Calculated properties

alpha-quartz SiO₂, (S_O + Fᵢ) complex, charge -1, atom: F with 1 Si at 1.68 Å, part of the defect by PBEsol ΔSCF on r2SCAN geometries (remark: such values missed their lab check, which had only other elements) → F 1s XPS chemical shift vs. F on the O site (q = +1) -6.45 eV
Si(100)-(2×1), with one OH and one H on each dimer, and every OH on the same side of the row, F atom (bonded to 2 Si of the surface) of reacted NF3 (split into N (on Si) and 3 × F (on Si)), coverage 0.85 per nm² by r2SCAN ΔSCF on r2SCAN+rVV10 geometries (remark: not checked against measurements; other products may be lower) → EB(F 1s) − EB(F 1s, F bonded to N in NF₃ gas) -2.96 eV, initial-state F 1s chemical shift referenced to N-bonded F in the free NF₃ molecule -0.30 eV, final-state contribution to the F 1s core-level shift relative to F bonded to N in gas-phase NF₃ -2.66 eV